Task: estimate the PBEsol ΔSCF on r2SCAN+rVV10 geometries result for a surface In atom (bonded to 3 O, and to F of the adsorbate; 0.7 Å below the adsorbate-free surface's top heavy atom) beside reacted NF3 (split into NO (with O from the slab, on O), F (on In and Zn) and 2 × F (on Ga)) on bare amorphous InGaZnO4 (coverage 0.86 per nm²) (remark: its lab check passed, but had no case like this; one small patch, and a learned potential made the glass; its calibration, in a metal, may not carry over; other products may be lower).
Answer: In 3d5/2 core-electron binding energy (CEBE) from the adsorbate-free substrate's vacuum level on a scale anchored to one measured line 451.04 eV